First-principles data

Calculations on the aqueous oxidation of the Si-Si bond of Si(OH)-Si under the dimer of a nine-atom cage cut from Si(100) and capped with H (a cluster model of silicon) by peracetic acid (3 additional explicit water molecules, 1 M etchant, single-step oxidation, alternative to the lowest pathway found) with PBE0-D3(BJ)/SMD//B3LYP-D4 (remark: this method missed its lab check) yield a Gibbs energy of activation at 25 °C taken as the largest increase from the reactants or any preceding minimum of 74.0 kJ mol⁻¹.
Calculations on the hydrolytic scission of the Si–N linkage of Si(NH<sub>2</sub>)<sub>2</sub>F-NHSiH<sub>3</sub>, a molecular model of silicon nitride, facilitated by F⁻ in aqueous medium (3 extra explicit H2O, [etchant] = 1 M, associative alternative to the lowest pathway found) with LC-ωPBE-D3(BJ)/SMD//B3LYP-D4 (remark: this method missed its lab check; ωB97M-V's Si-N barriers are far below those from measured etch rates) yield a Gibbs energy of activation at 25 °C taken as the largest increase from the reactants or any preceding minimum of 68.9 kJ mol⁻¹.
With r2SCAN-D4/SMD//B3LYP-D4, we obtain for the aqueous cleavage of the Si-C bond of SiF3-CH3 (a cluster model of a low-k organosilicate) by acid hydrolysis with H3O⁺ (4 further explicit waters, etchant at 1 mol/L, an alternative to the lowest path found, associative path) (remark: this method missed its lab check; probably too high, as the hydronium must stay beside the bond) a Gibbs energy of activation at 25 °C taken as the largest increase from the reactants or any preceding minimum of 155.7 kJ mol⁻¹.
With r2SCAN-D4/SMD//B3LYP-D4, we obtain for the aqueous cleavage of the Si-O bond of SiH(SiH3)2-OH (a cluster model of silicon) by HF2⁻ (3 further explicit waters, etchant at 1 mol/L, associative path) (remark: this method missed its lab check) a Gibbs energy of activation at 25 °C taken as the largest increase from the reactants or any preceding minimum of 44.3 kJ mol⁻¹ and a log10 of the Eyring rate constant per bond (s⁻¹) at 25 °C and 1 M etchant of 5.0.
With PBE0-D3(BJ)/SMD//B3LYP-D4, we obtain for the aqueous cleavage of the Si-C bond of Si(OSiH3)(OH)2-CH3 (a cluster model of a low-k organosilicate) by HF2⁻ (3 further explicit waters, etchant at 1 mol/L, an alternative to the lowest path found, associative path) (remark: this method missed its lab check) a Gibbs energy of activation at 25 °C taken as the largest increase from the reactants or any preceding minimum of 164.7 kJ mol⁻¹.
With ωB97M-V/C-PCM//B3LYP-D4, we obtain for the Si–H cleavage reaction of SiH<sub>3</sub>-H with OH⁻ in water (3 extra explicit H2O, [etchant] = 1 M, associative alternative to the lowest pathway found) (remark: this method missed its lab check) a Gibbs energy of activation at 25 °C taken as the largest increase from the reactants or any preceding minimum of 73.5 kJ mol⁻¹.
With LC-ωPBE-D3(BJ)/SMD//B3LYP-D4, we obtain for the hydrolytic cleavage of the Si-C bond in aqueous Si(CH<sub>3</sub>)<sub>2</sub>(OH)-CH<sub>3</sub> (a cluster representing a low-k OSG dielectric) (alternative direct route with no adduct rather than the lowest route found, in neat water with 3 additional explicit waters) (remark: this method missed its lab check) a Gibbs energy of activation at 25 °C taken as the largest increase from the reactants or any preceding minimum of 206.5 kJ mol⁻¹.
With ωB97M-V/SMD//B3LYP-D4, we obtain for H<sub>3</sub>PO<sub>4</sub>-mediated Si–Ge bond hydrolysis in SiH<sub>2</sub>(GeH<sub>3</sub>)–GeH<sub>3</sub> (SiGe cluster model) in water (adduct-free direct pathway, 1 M etchant, 3 added explicit waters) (remark: this method missed its lab check; ωB97M-V's barriers for Ge and SiGe are far above those from measured etch rates) a Gibbs energy of activation at 25 °C taken as the largest increase from the reactants or any preceding minimum of 133.2 kJ mol⁻¹, a log10 of the Eyring rate constant per bond (s⁻¹) at 25 °C and 1 M etchant of -10.5 and a base-10 logarithm of the second-order rate constant per bond in L/(mol·s) from the Eyring equation at 25 °C and infinite dilution of -10.5.
Calculations on the aqueous cleavage of the Si-O bond of Si(CH2SiH3)(OH)2-OSiH3 (a cluster model of a low-k film or a silane's monolayer) by HF (3 extra explicit H2O, [etchant] = 1 M, associative alternative to the lowest pathway found) with r2SCAN-D4/SMD//B3LYP-D4 (remark: this method missed its lab check) yield a Gibbs energy of activation at 25 °C taken as the largest increase from the reactants or any preceding minimum of 57.5 kJ mol⁻¹.
Calculations on the aqueous cleavage of the Si-N bond of Si(NH2)3-NHSiH3 (a cluster model of silicon nitride) by water (helped by H3PO4) (3 further explicit waters, etchant at 1 mol/L, a second alternative to the lowest path found, associative path) with LC-ωPBE-D3(BJ)/SMD//B3LYP-D4 (remark: this method missed its lab check; ωB97M-V's Si-N barriers are far below those from measured etch rates) yield a Gibbs energy of activation at 25 °C taken as the largest increase from the reactants or any preceding minimum of 84.8 kJ mol⁻¹.
With DLPNO-CCSD(T)/CBS//B3LYP-D4 plus ωB97M-V/SMD solvation, we obtain for the aqueous cleavage of the Si-N bond of SiF3-NHSiH3 (a cluster model of silicon nitride) by NH2OH (by its O) (3 further explicit waters, etchant at 1 mol/L, associative path) (remark: this method missed its lab check; another path, with a much lower barrier, may be taken instead; ωB97M-V's Si-N barriers are far below those from measured etch rates) a Gibbs energy of activation at 25 °C taken as the largest increase from the reactants or any preceding minimum of 39.2 kJ mol⁻¹ and a log10 of the Eyring rate constant per bond (s⁻¹) at 25 °C and 1 M etchant of 5.9.
With LC-ωPBE-D3(BJ)/SMD//B3LYP-D4, we obtain for the wet-etch step in which aqueous H<sub>2</sub>O<sub>2</sub> breaks the Ge-O bond of the GeO<sub>2</sub> cluster model GeF<sub>3</sub>-OGe(OH)<sub>3</sub> while keeping its own O-O bond (3 extra explicit H2O, [etchant] = 1 M, associative alternative to the lowest pathway found) (remark: this method missed its lab check; rough, as a constrained structure stands in for a saddle) a Gibbs energy of activation at 25 °C taken as the largest increase from the reactants or any preceding minimum of 45.2 kJ mol⁻¹.
Calculations on the aqueous SiH(SiH<sub>3</sub>)<sub>2</sub>-H + HF<sub>2</sub>⁻ reaction (Si-H cleavage, Si cluster model) (3 additional explicit water molecules, 1 M etchant, associative mechanism) with ωB97M-V/C-PCM//B3LYP-D4 (remark: this method missed its lab check) yield a Gibbs energy of activation at 25 °C taken as the largest increase from the reactants or any preceding minimum of 80.8 kJ mol⁻¹ and a log10 of the Eyring rate constant per bond (s⁻¹) at 25 °C and 1 M etchant of -1.4.
Calculations on the cleavage of the Zn–O bond of the Zn(OH)(H<sub>2</sub>O)<sub>2</sub>–OIn(OH)<sub>2</sub>(H<sub>2</sub>O) cluster by HCl in aqueous solution (model of In, Ga, Zn or Sn oxide, e.g. IGZO or ITO) (3 additional explicit water molecules, 1 M preassociated etchant, incoming ligand binds to the metal first) with r2SCAN-D4/SMD//B3LYP-D4 (remark: this method missed its lab check; the metal has fewer neighbors than in many solids, so may react far more easily than its film; the metal may hold too few waters; ωB97M-V's barriers on metals are below measured ones; forms with a further bridge, which can be much lower, were left out) yield a Gibbs energy of activation at 25 °C taken as the largest increase from the reactants or any preceding minimum of 27.6 kJ mol⁻¹ and a log10(k<sub>Eyring</sub>/s⁻¹) per bond at 25 °C with 1 mol/L pre-associated etchant of 8.0.
Calculations on the aqueous cleavage of the Si-O bond of Si(OH)2-O in the ring Si(OH)2O(SiH2O)3 (a cluster model of SiO2) by OH⁻ (3 additional explicit water molecules, 1 M etchant, associative mechanism) with ωB97M-V/SMD//B3LYP-D4 (remark: this method missed its lab check) yield a Gibbs energy of activation at 25 °C taken as the largest increase from the reactants or any preceding minimum of 65.3 kJ mol⁻¹, a log10 of the Eyring rate constant per bond (s⁻¹) at 25 °C and 1 M etchant of 1.3 and a base-10 logarithm of the second-order rate constant per bond in L/(mol·s) from the Eyring equation at 25 °C and infinite dilution of 5.4.
Calculations on the aqueous cleavage of the Si-C bond of Si(OH)3-CH2NH2 (a cluster model of a low-k film, as made or after a plasma) by acid hydrolysis with H3O⁺ (3 additional explicit water molecules, 1 M etchant, associative mechanism) with PBE0-D3(BJ)/SMD//B3LYP-D4 (remark: this method missed its lab check) yield a Gibbs energy of activation at 25 °C taken as the largest increase from the reactants or any preceding minimum of 160.3 kJ mol⁻¹ and a log10 of the Eyring rate constant per bond (s⁻¹) at 25 °C and 1 M etchant of -15.3.
With LC-ωPBE-D3(BJ)/SMD//B3LYP-D4, we obtain for the aqueous cleavage of the Ge-Ge bond of GeH(GeH3)(OH)-GeH3 (a cluster model of germanium) by HF2⁻ (3 further explicit waters, etchant at 1 mol/L, an alternative to the lowest path found, associative path) (remark: this method missed its lab check; rough, as a constrained structure stands in for a saddle; ωB97M-V's barriers for Ge and SiGe are far above those from measured etch rates) a Gibbs energy of activation at 25 °C taken as the largest increase from the reactants or any preceding minimum of 142.9 kJ mol⁻¹.
With ωB97M-V/SMD//B3LYP-D4, we obtain for acid hydrolysis of the Si–O bond in the SiO<sub>2</sub> cluster model SiF<sub>3</sub>-OSi(OSiH<sub>3</sub>)<sub>3</sub> by aqueous H<sub>3</sub>O⁺ (3 additional explicit water molecules, 1 M etchant, associative mechanism) (remark: this method missed its lab check; probably too high, as the hydronium must stay beside the bond) a Gibbs energy of activation at 25 °C taken as the largest increase from the reactants or any preceding minimum of 64.0 kJ mol⁻¹, a log10 of the Eyring rate constant per bond (s⁻¹) at 25 °C and 1 M etchant of 1.6 and a base-10 logarithm of the second-order rate constant per bond in L/(mol·s) from the Eyring equation at 25 °C and infinite dilution of 1.6.
Calculations on the aqueous cleavage of the Al-N bond of Al(OH)2(H2O)-NHAl(OH)2(H2O) (a cluster model of AlN) by H2O2 (keeping its O-O bond) (3 further explicit waters, etchant at 1 mol/L, a path on which the metal first binds the new group) with PBE0-D3(BJ)/SMD//B3LYP-D4 (remark: this method missed its lab check; the metal has fewer neighbors than in many solids, so may react far more easily than its film; the metal may hold too few waters; ωB97M-V's barriers on metals are below measured ones; forms with a further bridge, which can be much lower, were left out) yield a Gibbs energy of activation at 25 °C taken as the largest increase from the reactants or any preceding minimum of 66.2 kJ mol⁻¹ and a log10 of the Eyring rate constant per bond (s⁻¹) at 25 °C and 1 M etchant of 1.2.
With LC-ωPBE-D3(BJ)/SMD//B3LYP-D4, we obtain for the Si–O bond-breaking reaction of the SiO<sub>2</sub> model cluster Si(OSiH<sub>3</sub>)(OH)<sub>2</sub>-OSiH<sub>3</sub> with HF and HCl in water (with 3 extra waters treated explicitly, 1 mol L⁻¹ preassembled etchant, via an associative path other than the lowest path identified) (remark: this method missed its lab check) a Gibbs energy of activation at 25 °C taken as the largest increase from the reactants or any preceding minimum of 68.1 kJ mol⁻¹.
With LC-ωPBE-D3(BJ)/SMD//B3LYP-D4, we obtain for the aqueous cleavage of the Ga-O bond of Ga(OH)2(H2O)-OSn(OH)3 (a cluster model of an oxide of In, Ga, Zn or Sn, such as IGZO or ITO) by acid hydrolysis with H3O⁺ (3 further explicit waters, etchant at 1 mol/L, hydrolysis) (remark: this method missed its lab check; the metal has fewer neighbors than in many solids, so may react far more easily than its film; the metal may hold too few waters; ωB97M-V's barriers on metals are below measured ones; forms with a further bridge, which can be much lower, were left out) a Gibbs energy of activation at 25 °C taken as the largest increase from the reactants or any preceding minimum of 48.0 kJ mol⁻¹ and a log10 of the Eyring rate constant per bond (s⁻¹) at 25 °C and 1 M etchant of 4.4.
With PBE0-D3(BJ)/SMD//B3LYP-D4, we obtain for the aqueous cleavage of the Si-N bond of Si(OH)2F-NHSiH3 (a cluster model of silicon nitride) by water (helped by H3PO4) (3 further explicit waters, etchant at 1 mol/L, an alternative to the lowest path found, associative path) (remark: this method missed its lab check; ωB97M-V's Si-N barriers are far below those from measured etch rates) a Gibbs energy of activation at 25 °C taken as the largest increase from the reactants or any preceding minimum of 49.1 kJ mol⁻¹.
Calculations on the aqueous cleavage of the Si-N bond of Si(NHSiH3)3-NH2 (a cluster model of silicon nitride) by water (helped by H2PO4⁻) (3 further explicit waters, etchant at 1 mol/L, associative path) with PBE0-D3(BJ)/SMD//B3LYP-D4 (remark: this method missed its lab check; ωB97M-V's Si-N barriers are far below those from measured etch rates) yield a largest free energy barrier at 25 °C measured from the reactants or any preceding on- or off-pathway minimum of 49.7 kJ mol⁻¹ and a log10 of the Eyring rate constant per bond (s⁻¹) at 25 °C and 1 M etchant of 4.1.
Calculations on peracetic acid-mediated oxidation of the Ge–H bond of Ge(SiH<sub>3</sub>)F<sub>2</sub>-H (a molecular model of SiGe) in water (extra explicit H2O: 3, etchant: 1 mol/L, path: alternative to lowest found, mechanism: multistep oxidation) with ωB97M-V/C-PCM//B3LYP-D4 (remark: this method missed its lab check; rough, as a constrained structure stands in for a saddle; probably too high, as this functional overestimates saddles with a long O-O bond; ωB97M-V's barriers for Ge and SiGe are far above those from measured etch rates) yield a Gibbs energy of activation at 25 °C taken as the largest increase from the reactants or any preceding minimum of 139.3 kJ mol⁻¹.
With ωB97M-V/SMD//B3LYP-D4, we obtain for the aqueous cleavage of the Si-Si bond of Si(OSiH3)2(SiH3)-SiH3 (a cluster model of silicon under its native oxide) by HF (3 additional explicit water molecules, 1 M etchant, associative mechanism) (remark: this method missed its lab check) a Gibbs energy of activation at 25 °C taken as the largest increase from the reactants or any preceding minimum of 76.1 kJ mol⁻¹, a log10 of the Eyring rate constant per bond (s⁻¹) at 25 °C and 1 M etchant of -0.5 and a base-10 logarithm of the second-order rate constant per bond in L/(mol·s) from the Eyring equation at 25 °C and infinite dilution of -0.5.
Calculations on the aqueous cleavage of the Si-O bond of SiF3-OGe(OH)3 (a cluster model of SiGe's oxide) by water (3 further explicit waters, in pure water, associative path) with LC-ωPBE-D3(BJ)/SMD//B3LYP-D4 (remark: this method missed its lab check) yield a Gibbs energy of activation at 25 °C taken as the largest increase from the reactants or any preceding minimum of 31.1 kJ mol⁻¹ and a log10 of the Eyring rate constant per bond (s⁻¹) in pure water at 25 °C of 7.3.
Calculations on the combined attack of HF(aq) and H<sub>3</sub>O⁺(aq) that cleaves the Si–N bond in silicon nitride modeled as the cluster Si(NH<sub>2</sub>)<sub>2</sub>(OH)-NHSiH<sub>3</sub> (with 3 extra water molecules treated explicitly, 1 mol L⁻¹ preassembled etchant, via an associative pathway) with LC-ωPBE-D3(BJ)/SMD//B3LYP-D4 (remark: this method missed its lab check; probably overstates the barrier, as another protonated group would leave first; ωB97M-V's Si-N barriers are far below those from measured etch rates) yield a Gibbs energy of activation at 25 °C taken as the largest increase from the reactants or any preceding minimum of 30.8 kJ mol⁻¹ and a log10(k<sub>Eyring</sub>/s⁻¹) per bond at 25 °C with 1 mol/L pre-associated etchant of 7.4.
Calculations on the aqueous cleavage of the Si-O bond of Si(CH3)3-OSi(OH)3 (a cluster model of a silylated oxide or low-k film) by water (extra explicit H2O: 3, medium: pure water, mechanism: direct with no adduct) with PBE0-D3(BJ)/SMD//B3LYP-D4 (remark: this method missed its lab check) yield a Gibbs energy of activation at 25 °C taken as the largest increase from the reactants or any preceding minimum of 150.3 kJ mol⁻¹ and a log10 of the Eyring rate constant per bond (s⁻¹) in pure water at 25 °C of -13.5.
With ωB97M-V/C-PCM//B3LYP-D4, we obtain for acid hydrolysis of the B–O bond in the B<sub>2</sub>O<sub>3</sub> cluster model B(OH)<sub>2</sub>-OB(OH)<sub>2</sub> by aqueous H<sub>3</sub>O⁺ (3 additional explicit water molecules, 1 M etchant, associative mechanism) (remark: this method missed its lab check; probably too high, as the hydronium must stay beside the bond) a Gibbs energy of activation at 25 °C taken as the largest increase from the reactants or any preceding minimum of 76.7 kJ mol⁻¹ and a log10 of the Eyring rate constant per bond (s⁻¹) at 25 °C and 1 M etchant of -0.6.
With ωB97M-V/SMD//B3LYP-D4, we obtain for Si nitride Si-N scission by HF (Si(NH<sub>2</sub>)<sub>3</sub>-NHSi(NH<sub>2</sub>)<sub>3</sub> cluster, aqueous phase) (3 extra explicit H2O, [etchant] = 1 M, associative alternative to the lowest pathway found) (remark: this method missed its lab check; ωB97M-V's Si-N barriers are far below those from measured etch rates) a Gibbs energy of activation at 25 °C taken as the largest increase from the reactants or any preceding minimum of 62.6 kJ mol⁻¹.
With ωB97M-V/SMD//B3LYP-D4, we obtain for the aqueous cleavage of the Si-O bond of Si(OH)-O at a corner of the cube Si8O12, whose other corners bear H (a cluster model of SiO2) by water (3 further explicit waters, in pure water, associative path) (remark: this method missed its lab check) a Gibbs energy of activation at 25 °C taken as the largest increase from the reactants or any preceding minimum of 97.9 kJ mol⁻¹ and a log10 of the Eyring rate constant per bond (s⁻¹) in pure water at 25 °C of -4.4.
Calculations on the aqueous oxidation of the Si-Si bond of Si(OSiH3)(SiH3)(OH)-SiH3 (a cluster model of silicon with oxygen) by H2O2 (stepwise oxidation mechanism, 3 additional explicit waters, etchant concentration 1 mol/L) with ωB97M-V/C-PCM//B3LYP-D4 (remark: this method missed its lab check) yield a Gibbs energy of activation at 25 °C taken as the largest increase from the reactants or any preceding minimum of 98.5 kJ mol⁻¹ and a log10 of the Eyring rate constant per bond (s⁻¹) at 25 °C and 1 M etchant of -4.5.